Calculated properties

formula & symmetry & theory & remark & electron effective mass [m_e] \\
\hline
BiAcK₂Se₄ & P2/m & LAK & doubtful & 0.33 \\
Hg₃Mg₂Te₅ & I-4m2 & WC & doubtful: the gap is so narrow that the bands may be inverted & 0.03 \\